{"formula": "orthorhombic NaLi2C3", "sg": "Imm2, No. 44", "xc": "r²SCAN", "average distance from Na to its 7 nearest neighbors [Å]": 2.599}